Computed values

With r2SCAN, we obtain for Ca3 Hf1 Pt4 (P4/mmm) an electrons per atom (filled shells, Hf 5d) of 3.0, a band centre from the Fermi level (filled shells, Hf 5d) of -3.47 eV, an electrons per atom (filled shells, Pt 5d) of 9.3 and a band centre from the Fermi level (filled shells, Pt 5d) of -3.04 eV.

Calculations on Ba3 Pd4 Sn4 (Immm) with r2SCAN yield an electrons per atom (filled shells, Sn 5p) of 3.0 and a band centre from the Fermi level (filled shells, Sn 5p) of -2.21 eV.

With r2SCAN+rVV10, we obtain for S1 Tl1 (R-3m) an electrons per atom (filled shells, Tl 6s) of 1.5, a band centre from the Fermi level (filled shells, Tl 6s) of -5.43 eV, an electrons per atom (filled shells, Tl 6p) of 1.2, an electrons per atom (filled shells, S 3p) of 4.5 and a band centre from the Fermi level (filled shells, S 3p) of -2.74 eV.

Calculations on Ag1 O8 S2 Ti1 (C2/m) with r2SCAN+U yield an electrons per atom (filled shells, Ag 4d) of 10, a band centre from the valence band top (filled shells, Ag 4d) of -1.73 eV, an electrons per atom (filled shells, Ti 3d) of 2.1, a band centre from the valence band top (filled shells, Ti 3d) of -3.23 eV, an electrons per atom (filled shells, S 3p) of 1.2 and a band centre from the valence band top (filled shells, S 3p) of -8.26 eV.

Calculations on SrRh2Cu3 (Cmcm) with r2SCAN yield an electrons per atom (filled shells, Rh 4d) of 8.5, a band centre from the Fermi level (filled shells, Rh 4d) of -2.49 eV, an electrons per atom (filled shells, Cu 3d) of 9.8 and a band centre from the Fermi level (filled shells, Cu 3d) of -2.81 eV.

With r2SCAN, we obtain for Na2Sr6Rh (Fm-3m) an electrons per atom (filled shells, Rh 4d) of 9.2 and a band centre from the Fermi level (filled shells, Rh 4d) of -1.95 eV.

With r2SCAN+U, we obtain for K2 O6 Pu1 U1 (Fm-3m) an electrons per atom (filled shells, K 3p) of 6.0, a band centre from the valence band top (filled shells, K 3p) of -12.73 eV, an electrons per atom (filled shells, U 6d) of 1.7, a band centre from the valence band top (filled shells, U 6d) of -3.78 eV, an electrons per atom (filled shells, U 5f) of 2.4 and a band centre from the valence band top (filled shells, U 5f) of -2.62 eV.

Calculations on Ba1 F5 I1 Sn2 (Pmma) with r2SCAN yield an electrons per atom (filled shells, I 5p) of 5.5, a band centre from the valence band top (filled shells, I 5p) of -1.20 eV, an electrons per atom (filled shells, F 2p) of 5.7 and a band centre from the valence band top (filled shells, F 2p) of -4.72 eV.

Calculations on Fr2SrNb2O7 (C2/m) with r2SCAN yield an electrons per atom (filled shells, Nb 4d) of 2.6, a band centre from the valence band top (filled shells, Nb 4d) of -3.55 eV, an electrons per atom (filled shells, O 2p) of 5.0 and a band centre from the valence band top (filled shells, O 2p) of -2.12 eV.

Calculations on Co3 In16 Y4 (P4/mmm) with r2SCAN yield an electrons per atom (filled shells, Y 4d) of 2.3, a band centre from the Fermi level (filled shells, Y 4d) of -2.35 eV, an electrons per atom (filled shells, Co 3d) of 8.0, a band centre from the Fermi level (filled shells, Co 3d) of -1.41 eV, an electrons per atom (filled shells, In 5s) of 1.1 and a band centre from the Fermi level (filled shells, In 5s) of -5.85 eV.

With r2SCAN, we obtain for As1 Ni1 Ta2 (Amm2) an electrons per atom (filled shells, Ta 5d) of 4.1, a band centre from the Fermi level (filled shells, Ta 5d) of -2.74 eV, an electrons per atom (filled shells, Ni 3d) of 8.8, a band centre from the Fermi level (filled shells, Ni 3d) of -2.50 eV, an electrons per atom (filled shells, As 4s) of 1.4 and a band centre from the Fermi level (filled shells, As 4s) of -13.16 eV.

With r2SCAN, we obtain for Au2 Ca1 (P6/mmm) an electrons per atom (filled shells, Au 5d) of 9.8 and a band centre from the Fermi level (filled shells, Au 5d) of -4.48 eV.

With r2SCAN+rVV10, we obtain for C$_{22}$H$_{24}$N$_6$O$_{12}$Zn$_2$ (P-1) an electrons per atom (filled shells, N 2p) of 3.3, a band centre from the valence band top (filled shells, N 2p) of -4.58 eV, an electrons per atom (filled shells, H 1s) of 0.6, a band centre from the valence band top (filled shells, H 1s) of -5.79 eV, an electrons per atom (filled shells, Zn 3d) of 10 and a band centre from the valence band top (filled shells, Zn 3d) of -3.97 eV.

With r2SCAN+rVV10, we obtain for Pa1 Pm1 Se4 (C2/m) an electrons per atom (filled shells, Pm 5d) of 1.8, an electrons per atom (filled shells, Pa 6d) of 2.7, an electrons per atom (filled shells, Pa 5f) of 1.6, a band centre from the valence band top (filled shells, Pa 5f) of -1.31 eV, an electrons per atom (filled shells, Se 4p) of 4.4 and a band centre from the valence band top (filled shells, Se 4p) of -1.93 eV.

With r2SCAN+rVV10, we obtain for Pd1 Pt1 Sb6 (C2/m) an electrons per atom (filled shells, Sb 5p) of 3.2 and a band centre from the Fermi level (filled shells, Sb 5p) of -3.77 eV.

Calculations on In2 Mg2 Ni3 (R3m) with r2SCAN yield an electrons per atom (filled shells, Ni 3d) of 9.0, a band centre from the Fermi level (filled shells, Ni 3d) of -1.57 eV, an electrons per atom (filled shells, In 5s) of 1.4, a band centre from the Fermi level (filled shells, In 5s) of -6.01 eV, an electrons per atom (filled shells, In 5p) of 2.8 and a band centre from the Fermi level (filled shells, In 5p) of -2.83 eV.

Calculations on Ga4 Mg3 Rh2 (C2/m) with r2SCAN yield an electrons per atom (filled shells, Rh 4d) of 8.6, a band centre from the Fermi level (filled shells, Rh 4d) of -2.75 eV, an electrons per atom (filled shells, Ga 4s) of 1.2, a band centre from the Fermi level (filled shells, Ga 4s) of -6.99 eV, an electrons per atom (filled shells, Ga 4p) of 2.6 and a band centre from the Fermi level (filled shells, Ga 4p) of -3.57 eV.

Calculations on Al2 Cl8 Hg1 (C2/c) with r2SCAN+rVV10 yield an electrons per atom (filled shells, Hg 5d) of 10, a band centre from the valence band top (filled shells, Hg 5d) of -5.23 eV, an electrons per atom (filled shells, Al 3p) of 1.5, an electrons per atom (filled shells, Cl 3p) of 5.5 and a band centre from the valence band top (filled shells, Cl 3p) of -1.64 eV.

With r2SCAN, we obtain for Ge3 Nb3 Ti2 (Cmcm) an electrons per atom (filled shells, Ge 4p) of 3.0 and a band centre from the Fermi level (filled shells, Ge 4p) of -3.38 eV.

With r2SCAN, we obtain for C3 Mn2 V4 Zn3 (C2/c) an electrons per atom (filled shells, C 2p) of 3.4 and a band centre from the Fermi level (filled shells, C 2p) of -4.60 eV.

Calculations on Al1 Sb3 V12 (Pmmm) with r2SCAN yield an electrons per atom (filled shells, V 3d) of 4.1, a band centre from the Fermi level (filled shells, V 3d) of -1.38 eV, an electrons per atom (filled shells, Al 3p) of 2.6, a band centre from the Fermi level (filled shells, Al 3p) of -2.43 eV, an electrons per atom (filled shells, Sb 5s) of 1.4 and a band centre from the Fermi level (filled shells, Sb 5s) of -10.88 eV.

With r2SCAN, we obtain for NaEuAs2O7 (C2) an electrons per atom (filled shells, As 4p) of 1.2, a band centre from the valence band top (filled shells, As 4p) of -4.84 eV, an electrons per atom (filled shells, O 2p) of 4.9 and a band centre from the valence band top (filled shells, O 2p) of -2.48 eV.

Calculations on La1 Pd4 Rh1 (Cmmm) with r2SCAN yield an electrons per atom (filled shells, La 5d) of 1.9, a band centre from the Fermi level (filled shells, La 5d) of -2.64 eV, an electrons per atom (filled shells, La 4f) of 0.2, a band centre from the Fermi level (filled shells, La 4f) of -2.02 eV, an electrons per atom (filled shells, Rh 4d) of 8.3 and a band centre from the Fermi level (filled shells, Rh 4d) of -2.02 eV.

Calculations on Pd3PtGe (C2/m) with r2SCAN yield an electrons per atom (filled shells, Ge 4p) of 2.6 and a band centre from the Fermi level (filled shells, Ge 4p) of -4.87 eV.